Simulation summary

formula	system	theory	remark	result
CH3OH on C2H5-precovered Ru(0001) (5.9 C2H5/nm²)	supercell area of 1.02 nm²	rev-vdW-DF2	this method missed its lab check on clean surfaces	adsorption energy (negative if bound) -0.32 eV
SiH3(NiPr2) adsorbate on a clean GaAs(110) substrate	coverage 0.74 × 10¹⁴ cm⁻², molecular state	HSE06-D3//r²SCAN+rVV10	the same calculation in r2SCAN+rVV10 missed its lab check	adsorption energy (negative if bound) -1.00 eV
adsorbed TDMAHf on an adsorbate-free InAs(110) surface	coverage 0.64 × 10¹⁴ cm⁻², molecular state	r²SCAN+rVV10	this method missed its lab check	adsorption energy (negative if bound) -1.93 eV
CF3 adsorbed on amorphous Al2O3 with 7.2 OH per nm²	coverage 0.90 per nm², intact	ωB97M-V//r²SCAN+rVV10	not checked against measurements; one small patch, and a learned potential made the glass; the surface is metastable, as it has a lower form	adsorption energy (negative if bound) -0.38 eV
(CH3)2NNH2 on PF3-precovered Ir(111) (2.9 PF3/nm²)	supercell area of 1.03 nm²	optB88-vdW//rev-vdW-DF2	the same calculation in rev-vdW-DF2 missed its lab check on clean surfaces	adsorption energy (negative if bound) -2.05 eV; change in adsorption energy from the clean surface (positive if weaker) -0.22 eV
BF3 on the bare copper (100) surface	coverage 0.99 × 10¹⁴ cm⁻², molecular state	rev-vdW-DF2	the same calculation in r2SCAN+rVV10 missed its lab check	adsorption energy (negative if bound) -0.17 eV
β-Si3N4(0001) with 6.0 Si-H and 6.0 NH per nm² and adsorbed ZrCl4	coverage 0.67 × 10¹⁴ cm⁻², molecular state	RPBE-D3//r²SCAN+rVV10	not checked against measurements	adsorption energy (negative if bound) -0.69 eV
CoCp(CO)2 adsorbed on Co/Si-terminated CoSi(100) precovered with 5.1 CH3 per nm²	supercell area of 1.56 nm²	optB88-vdW//rev-vdW-DF2	the same calculation in rev-vdW-DF2 missed its lab check on clean surfaces	adsorption energy (negative if bound) -1.99 eV; change in adsorption energy from the clean surface (positive if weaker) 0.28 eV
Cl* on Si-terminated IrSi(011) (b < a < c) pre-covered with 10.2 P nm⁻²	supercell area of 1.57 nm²	optB88-vdW//rev-vdW-DF2	the same calculation in rev-vdW-DF2 missed its lab check on clean surfaces; the surface itself rearranges; the layer rearranges into a higher form than its reference, and a lower one may exist; an adsorbed state may be short-lived	adsorption energy (negative if bound) -2.59 eV; change in adsorption energy from the clean surface (positive if weaker) 1.02 eV
PDMAT/bare Ta(110)	coverage 0.81 × 10¹⁴ cm⁻², molecular state	r²SCAN+rVV10	this method missed its lab check; partly dissociated, with a bond stretched by over 18%; at best metastable, as a reacted form is lower in r2SCAN+rVV10	adsorption energy (negative if bound) -2.19 eV
WOCl4/WSi2(112) adsorption system (tetragonal phase, Si-terminated, 14.5 Si/nm² preadsorbed)	supercell area of 1.24 nm²	r²SCAN+rVV10//rev-vdW-DF2	the same calculation in rev-vdW-DF2 missed its lab check on clean surfaces; the surface itself rearranges; the layer rearranges into a lower form than its reference; the search may have missed a lower arrangement of the layer	adsorption energy (negative if bound) -2.23 eV
Al(C2H5)Cl2 on the (001) face of Al/Cu-terminated η2-CuAl in the b < c < a setting	-	optB88-vdW//rev-vdW-DF2	the same calculation in rev-vdW-DF2 missed its lab check	adsorption energy (negative if bound) -2.22 eV; formation energy (against Al(s), CH4(g), HCl(g) and H2(g)) -3.23 eV
SiHCl3 on Ni/Si-terminated NiSi(111) with preadsorbed acac (1.9 nm⁻²)	1.54 nm² cell, acac: acetylacetonate	rev-vdW-DF2	this method missed its lab check on clean surfaces	adsorption energy (negative if bound) -0.48 eV
NO adsorbate on a clean In0.5Ga0.5As(110) substrate	coverage 0.69 × 10¹⁴ cm⁻², molecular state	r²SCAN+rVV10	this method missed its lab check; the alloy is an ordered stand-in; a bond of the surface opens	adsorption energy (negative if bound) -0.51 eV
GaMe3 adsorbed on bare rutile GeO2(110)	coverage 0.93 per nm², intact	HSE06-D3//r²SCAN+rVV10	not checked against measurements; depends on the slab's thickness; at best metastable, as a reacted form is lower in r2SCAN+rVV10	adsorption energy (negative if bound) -0.96 eV
atomic N adsorbed on AlN(10-10), with one NH2 on each top Al and one H on each top N	θ = 1.08 nm⁻²	r²SCAN+rVV10	not checked against measurements; at best metastable, as a reacted form is lower in r2SCAN+rVV10	adsorption energy (negative if bound) -0.19 eV; adsorption energy (against half a free N2 molecule) 4.61 eV
GeH4 on the GaN(0001) surface with 3/4 ML OH and 1/4 ML H2O on the top Ga atoms	coverage 0.95 × 10¹⁴ cm⁻², molecular state	ωB97M-V//r²SCAN+rVV10	not checked against measurements; the slab has an unscreened polarization field; the surface is metastable, as it has a lower form	adsorption energy (negative if bound) -0.23 eV
NH2 adsorbed on the hydroxylated monoclinic ZrO2 (001) surface (7.5 bridging OH/nm²)	coverage 0.93 × 10¹⁴ cm⁻², molecular state	r²SCAN+rVV10	not checked against measurements	adsorption energy (negative if bound) -1.01 eV
Ni(EtCp)2 adsorbed on Al/Ni-terminated NiAl(110) precovered with 4.9 C2H5 per nm²	supercell area of 1.64 nm²	optB88-vdW//rev-vdW-DF2	the same calculation in rev-vdW-DF2 missed its lab check on clean surfaces	adsorption energy (negative if bound) -1.19 eV; change in adsorption energy from the clean surface (positive if weaker) -0.05 eV
SiMe3Cl adsorbed on fluorinated anatase TiO2(001), with 4.7 terminal F per nm²	coverage 0.78 × 10¹⁴ cm⁻², molecular state	rev-vdW-DF2//r²SCAN+rVV10	not checked against measurements; the real surface's reconstruction is left out; at best metastable, as a reacted form is lower in r2SCAN+rVV10	adsorption energy (negative if bound) -0.40 eV
W(NtBu)2(NMe2)2 adsorbed on Si(100)-(2×1), with one NH2 and one H on each dimer, and every NH2 on the same side of the row	coverage 0.42 × 10¹⁴ cm⁻², molecular state	r²SCAN+rVV10	not checked against measurements	adsorption energy (negative if bound) -0.80 eV
BF3 on the bare aluminum (111) surface	coverage 0.91 × 10¹⁴ cm⁻², molecular state	rev-vdW-DF2	the same calculation in r2SCAN+rVV10 missed its lab check	adsorption energy (negative if bound) -0.17 eV
Ti(CH3)Cl3 adsorbed on Al-terminated Al3Ti(110) precovered with 10.7 C per nm²	1.4 nm² cell	rev-vdW-DF2	this method missed its lab check on clean surfaces; the surface itself rearranges; the layer rearranges into a lower form than its reference; an adsorbed state may be short-lived; it may split as it lands; may include a further rebuilding of the surface	adsorption energy (negative if bound) -3.94 eV; change in adsorption energy from the clean surface (positive if weaker) -1.70 eV
(CH3)3CNH2 on (CH3)3CN-precovered Mo(110) (2.9 (CH3)3CN/nm²)	supercell area of 1.75 nm²	optB88-vdW//rev-vdW-DF2	the same calculation in rev-vdW-DF2 missed its lab check on clean surfaces	adsorption energy (negative if bound) -0.58 eV
Rh(acac)3 adsorbed on Rh(211) precovered with 1.1 acac per nm²	1.78 nm² cell, acac: acetylacetonate	rev-vdW-DF2	this method missed its lab check on clean surfaces	adsorption energy (negative if bound) -2.68 eV; change in adsorption energy from the clean surface (positive if weaker) 0.14 eV
Al(CH3)2Cl on Al-terminated RuAl(100) with 13.0 F atoms per nm² preadsorbed	supercell area of 1.07 nm²	r²SCAN+rVV10//rev-vdW-DF2	the same calculation in rev-vdW-DF2 missed its lab check on clean surfaces; the surface itself rearranges; the layer rearranges into a higher form than its reference, and a lower one may exist; an adsorbed state may be short-lived	adsorption energy (negative if bound) -1.75 eV
Al(C2H5)3 adsorbed on Al-terminated γ-TiAl(110) precovered with 6.6 I per nm²	supercell area of 1.37 nm²	r²SCAN+rVV10//rev-vdW-DF2	the same calculation in rev-vdW-DF2 missed its lab check on clean surfaces; the surface itself rearranges; may include a further rebuilding of the surface; the slab's lower magnetic state isn't used	adsorption energy (negative if bound) -0.77 eV
adsorbed SiHCl3 on the Si-terminated (111) surface of C54-phase TiSi2 at a CH3 precoverage of 8.8 nm⁻²	supercell area of 1.36 nm²	RPBE//rev-vdW-DF2	the same calculation in rev-vdW-DF2 missed its lab check on clean surfaces; the surface itself rearranges; may include a further rebuilding of the surface	adsorption energy (negative if bound) 0.27 eV
XeF2 adsorbed on fluorinated bixbyite In2O3(111) with 3.4 bridging F per nm²	coverage 0.56 × 10¹⁴ cm⁻², molecular state	ωB97M-V//r²SCAN+rVV10	not checked against measurements; at best metastable, as a reacted form is lower in r2SCAN+rVV10	adsorption energy (negative if bound) -0.89 eV
adsorbed HCl on CoAl(110) (mixed Al/Co termination, H precoverage 6.6 nm⁻²)	supercell area of 0.91 nm²	rev-vdW-DF2	this method missed its lab check on clean surfaces	adsorption energy (negative if bound) -0.27 eV; change in adsorption energy from the clean surface (positive if weaker) -0.01 eV
SiH3N(C(CH3)(NCH3))(CH3) adsorbed on Co/Si-terminated CoSi2(110)	-	rev-vdW-DF2	this method missed its lab check; some starts fell apart, so it may be short-lived	adsorption energy (negative if bound) -1.03 eV; formation energy (against CH4(g), NH3(g), SiH4(g) and H2(g)) 3.24 eV
N2O on amorphous HfO2 (6.7 F per nm²)	coverage 0.84 × 10¹⁴ cm⁻², molecular state	r²SCAN+rVV10	not checked against measurements; one small patch, and a learned potential made the glass; the surface is metastable, as it has a lower form	adsorption energy (negative if bound) -0.60 eV